When In₃P₂As [No. 119] (biaxial ε_∥ = -1.6%, (100) plane) is calculated with DFT (PBEsol) (remark: doubtful: the gap is so narrow that the bands may be inverted), the orientationally averaged effective hole mass (harmonic average) is 0.067 m_e.
When W3MoSe8 [P-6m2] (-3% biaxial strain in the (0001) plane) is calculated with PBE+D3(BJ), the orientationally averaged effective hole mass (harmonic average) is 0.598 m_e, the elastic strain energy is 27.74 meV atom⁻¹ and the average in-plane normal stress (+ tensile, − compressive) is -7.778 GPa.
When NaLaZr2O6 [I-42m] (-1.5% biaxial strain in the (001) plane) is calculated with DFT (PBE), the orientationally averaged effective hole mass (harmonic average) is 1.221 m_e, the elastic strain energy is 5.607 meV atom⁻¹ and the average in-plane normal stress (+ tensile, − compressive) is -4.245 GPa.
We ran DFT (PBE) on CaSnS₂ [No. 166] and found that its orientationally averaged effective hole mass (harmonic average) is 0.322 m_e.
We ran DFT (LDA) on GeSi3 [Pmm2] (at 4 GPa) (remark: doubtful: the gap is so narrow that the bands may be inverted) and found that its orientationally averaged effective hole mass (harmonic average) is 0.190 m_e.
We ran DFT (r2SCAN) on Mo2S3Se [P3m1] (+3.6% shear strain between [11-20] and [0001]) and found that its orientationally averaged effective hole mass (harmonic average) is 0.732 m_e.
When Ba2HfPbO6 [P4/mmm] (+1.5% biaxial strain in the (001) plane) is calculated with SCAN (remark: doubtful), the orientationally averaged effective hole mass (harmonic average) is 1.556 m_e.
When TiSiC₂ [No. 156] is calculated with rev-vdW-DF2, the orientationally averaged effective hole mass (harmonic average) is 0.601 m_e.
When CaCO₃ [No. 62] (in the PbCO₃ lattice) is calculated with DFT (LDA), the orientationally averaged effective hole mass (harmonic average) is 2.829 m_e.
We ran SCAN on Pb₄HfO₆ [No. 167] and found that its orientationally averaged effective hole mass (harmonic average) is 0.816 m_e.
We ran DFT (PBE) on PbZnTe₂ [No. 160] and found that its orientationally averaged effective hole mass (harmonic average) is 0.433 m_e.
We ran DFT (PBEsol) on InGa₄As₅ [No. 119] (biaxial ε_∥ = -3%, (110) plane) (remark: doubtful: the gap is so narrow that the bands may be inverted) and found that its orientationally averaged effective hole mass (harmonic average) is 0.045 m_e.